r²SCAN predicts that Li2SrZn2Si2 [R-3m] has an elastic shear modulus of 44 GPa and a modulus of elasticity of 101 GPa.

r²SCAN gives the (01-15) surface of Ba3Ta2O8 [R-3m] a valence band maximum below the vacuum level of 6.2 eV.

an independent-particle absorption spectrum (r²SCAN+U, shifted to HSE06's gap) gives V4O7 [P-1] (gap: HSE06, wavelength: 589, thickness: 100) a calculated optical absorption edge minus bandgap of 0.13 eV, a n(589 nm) of 3.43 and a Δn at 589 nm of 0.883.

r²SCAN+U gives Ni<sub>3</sub>Na<sub>2</sub>O<sub>5</sub> [No. 2] a V/N of 10 Å^3/atom.

r²SCAN gives the (001) surface plane of Al<sub>4</sub>RhCeSi<sub>2</sub> [No. 123] a specific surface energy of 1.1 J/m^2.

Boltzmann equation in r²SCAN+U gives Ni<sub>9</sub>ZnO<sub>10</sub> [No. 2] a mean fractional phonon linewidth ⟨Γ/ω⟩ at room temperature from r²SCAN+U of 1.7 %.

phonons alone in r²SCAN, at 300 K gives Zr3ZnO [Cmcm] an electron MFP at room temperature (r²SCAN, incl. SOC correction if any) of 3.0 nm and a phonon contribution to the electrical resistivity at room temperature at the r2SCAN level, with any spin-orbit coupling (SOC) correction included of 55.00 μΩ-cm.

r²SCAN predicts that the (001) surface plane of TaBiCaO<sub>5</sub> [No. 61] has a specific surface energy of 0.7 J/m^2.

r²SCANh gives SbAsSe<sub>3</sub> [No. 62] a V/N of 27 Å^3/atom.

phonons alone in r²SCAN, at 300 K predicts that antiperovskite Nd3InN [Pm-3m, cubic] has an electron MFP at room temperature (r²SCAN, incl. SOC correction if any) of 8.7 nm and a resistivity due to electron-phonon scattering at room temperature of 31.17 μΩ-cm.

phonons at Γ and the response to a field (r²SCAN+rVV10) predicts that CaCu2O4 [I41/a] has a static permittivity entered in the AMSET transport calculation of 11.4 and an effective polar optical phonon energy ħω_po of 48 meV.

r²SCAN gives ThRu2P2 [Pnma] an elastic shear modulus of 117 GPa and a modulus of elasticity of 293 GPa.

HSE06, with r²SCAN's spin-orbit correction predicts that chalcopyrite CuBSe<sub>2</sub> has a calculated absorber energy bandgap (E<sub>g</sub>) in the photodiode of 2.36 eV.

r²SCAN+rVV10 gives ZnSnSbP [Cc] a V/N of 26 Å^3/atom.

r²SCAN predicts that Cu<sub>2</sub>BaO<sub>2</sub> [No. 141] (element: O, hole: whole) has an energy separation from the first inflection point to the first maximum of 0.6 eV.

r²SCAN predicts that MgTm<sub>2</sub>Ge<sub>2</sub> [No. 127] (remark: 4f levels left out) has a calculated energy gap of 0.0 eV.

r²SCANh gives AsSe<sub>2</sub> [No. 5] a V/N of 29 Å^3/atom.

r²SCAN with independent particles and HSE06's gap gives BaSrLuBiO6 [Pc] (gap: HSE06, wavelength: 302, thickness: 500) a spread of the absorption onset energy E<sub>onset</sub> between polarisations of 0.04 eV, an absorption coefficient at 302 nm of 13.81 per μm, a theoretical maximum solar cell efficiency for a film 500 nm thick of 0.6 %, an ε<sub>∞</sub> (IPA) of 4.19 and a constringence of 19.9.

HSE06 predicts that SrC<sub>4</sub>H<sub>4</sub>O<sub>6</sub>·H<sub>2</sub>O [No. 4] has a calculated minimum direct band gap of 6.56 eV and a calculated E<sub>g</sub>^SOC of 6.52 eV.

r²SCAN gives ZnGeAsP [No. 9] a density ρ of 4.79 g cm⁻³, an energy relative to competing phases of 3 meV per atom and a cohesive energy of the solid of 3.16 eV/atom.

r²SCAN predicts that the (001) surface plane of Sr<sub>3</sub>Ge<sub>2</sub>O<sub>7</sub> [No. 139] has a specific surface energy of 0.7 J/m^2.

r²SCAN+U predicts that the (110) surface of rutile MnF2 [P42/mnm] has a valence band maximum below the vacuum level of 6.1 eV.

r²SCAN predicts that Al<sub>2</sub>Sc<sub>5</sub>O<sub>2</sub> [No. 74] has a heat of formation of -1.6 eV/atom.

HSE06 gives HgBeTe2 [I-42d] a lattice thermal conductivity (LTC) along the highest-LTC direction, HSE06-BTE, 300 K of 2.38 W/m·K and a κ<sub>L</sub> enhancement of the isotopically pure crystal over natural abundance at room temperature in HSE06 of 0.64 %.